Simulation summary

We ran DFT (PBEsol) on BaIrSiO6 (P312) (+1% uniaxial strain along [11-20]) (remark: doubtful; without LO-TO splitting) and found that its highest zone-center phonon is 734 cm-1. When Si3C (P-3m1) (+1% uniaxial strain along [11-20]) is calculated with r2SCAN meta-GGA (remark: without LO-TO splitting), the highest zone-center phonon is 740 cm-1. We ran r2SCAN meta-GGA on tetragonal Ti4V4C3N (I4mm) (remark: without LO-TO splitting) and found that its highest zone-center phonon is 661 cm-1. When Mg4GaSn (P4/mmm) is calculated with PET-OMAD-S (machine-learned potential) (remark: without LO-TO splitting), the highest zone-center phonon is 231 cm-1. When trigonal RaCd2Bi2 (P-3m1) is calculated with HSE06 hybrid DFT (remark: without LO-TO splitting), the highest zone-center phonon is 109 cm-1. When trigonal In3GaAl2N6 (P3m1) is calculated with optPBE-vdW (remark: without LO-TO splitting), the highest zone-center phonon is 768 cm-1. We ran SevenNet-0 (machine-learned potential) on NiPd2In3 (P-3m1) (on the lattice of Pd2PtIn3) (remark: without LO-TO splitting) and found that its highest zone-center phonon is 124 cm-1. When tetragonal CsAgPo (P4/nmm) ((001) plane strained biaxially by +1%) is calculated with PET-MAD-S 1.6 (machine-learned potential) (remark: without LO-TO splitting), the highest zone-center phonon is 86 cm-1. When rhombohedral Na3Ag3Sb2 (R-3m) is calculated with DFT (PBEsol) (remark: without LO-TO splitting), the highest zone-center phonon is 224 cm-1. We ran PET-OMAD-S (machine-learned potential) on cubic MgHfAu2 (Fm-3m) (remark: without LO-TO splitting) and found that its highest zone-center phonon is 242 cm-1. We ran DFT (PBEsol) on chalcopyrite MgSiP2 (I-42d) (remark: without LO-TO splitting) and found that its highest zone-center phonon is 480 cm-1. When trigonal AlB7N8 (P3m1) is calculated with DFT (PBEsol) (remark: without LO-TO splitting), the highest zone-center phonon is 1256 cm-1. When rhombohedral LaNiSi2 (R-3m) is calculated with DFT (PBEsol) (remark: without LO-TO splitting), the highest zone-center phonon is 328 cm-1. We ran revPBE0 on Sr2SiO4 (P21/m) (remark: without LO-TO splitting) and found that its highest zone-center phonon is 912 cm-1. When tetragonal K2NbRuO6 (P4/mmm) is calculated with DFT (PBEsol) (remark: doubtful; without LO-TO splitting), the highest zone-center phonon is 799 cm-1. When tetragonal RbIn4 (I4/mmm) is calculated with PET-MAD-S 1.6 (machine-learned potential) (remark: without LO-TO splitting), the highest zone-center phonon is 148 cm-1. We ran r2SCAN meta-GGA on tetragonal Ti4Fe (I4/m) ((001) in-plane biaxial strain of +1.6%, no out-of-plane cell relaxation) (remark: without LO-TO splitting) and found that its highest zone-center phonon is 270 cm-1. We ran LC-ωPBE on trigonal LiInGeF6 (P312) (remark: without LO-TO splitting) and found that its highest zone-center phonon is 622 cm-1. When hexagonal tungsten mononitride (P-6m2) is calculated with SevenNet-0 (machine-learned potential) (remark: without LO-TO splitting), the highest zone-center phonon is 309 cm-1. We ran r2SCAN meta-GGA on cubic NbPt3 (Pm-3m) (remark: without LO-TO splitting) and found that its highest zone-center phonon is 166 cm-1. When rhombohedral CdZn3Se4 (R3m) is calculated with DFT (PBEsol) (remark: without LO-TO splitting), the highest zone-center phonon is 234 cm-1. When orthorhombic Sn3ZnO4 (Amm2) ((001) plane strained biaxially by -1%) is calculated with MACE-MPA-0+D3(BJ) (machine-learned potential) (remark: without LO-TO splitting), the highest zone-center phonon is 511 cm-1. We ran DFT (PBEsol) on AuP2 (P21/c) (remark: without LO-TO splitting) and found that its highest zone-center phonon is 452 cm-1. We ran GFN1-xTB (tight binding) on tetragonal Ga4NP2As (I-42m) (sheared by +1.8% between the [110] and [001] axes) (remark: without LO-TO splitting) and found that its highest zone-center phonon is 362 cm-1. When hexagonal Ti2ZnN (P6_3/mmc) ((0001) plane strained biaxially by +2%) is calculated with HSE06 hybrid DFT (remark: without LO-TO splitting), the highest zone-center phonon is 592 cm-1. When tetragonal YAg2Ga2 (I4/mmm) is calculated with r2SCAN meta-GGA (remark: without LO-TO splitting), the highest zone-center phonon is 251 cm-1. When tetragonal RhPd5 (P4/mmm) ((100) in-plane biaxial strain of -3%, no out-of-plane cell relaxation) is calculated with HSE06 hybrid DFT (remark: without LO-TO splitting), the highest zone-center phonon is 265 cm-1. We ran SevenNet-l3i5 (machine-learned potential) on orthorhombic KNa2AuSe2 (Pnnm) (remark: without LO-TO splitting) and found that its highest zone-center phonon is 239 cm-1. When cubic LiYPtPb (F-43m) is calculated with DFT (PBEsol) (remark: without LO-TO splitting), the highest zone-center phonon is 312 cm-1. When YMnF6 (Fm-3m) is calculated with DFT-LDA (remark: without LO-TO splitting), the highest zone-center phonon is 651 cm-1. We ran DFT (PBEsol) on trigonal Pb3Sn3S2Se4 (P-3m1) (under uniaxial strain of +2.25% in the [1-100] direction) (remark: without LO-TO splitting) and found that its highest zone-center phonon is 223 cm-1. When Ir2AgZn3 (Cmmm) is calculated with DFT (PBEsol) (remark: without LO-TO splitting), the highest zone-center phonon is 231 cm-1.